First-principles data

formula	symmetry	system	theory	result
Fe5Nb4Sc	P4/mmm	[100] axis strained uniaxially by +2.4%	SevenNet-l3i5 (machine-learned potential)	volume 14.7 Å³ per atom
MoS2Te2Ti	P-6m2	with the lattice vectors of HfMoS2Te2	HSE06	calculated VBM–CBM gap 0.00 eV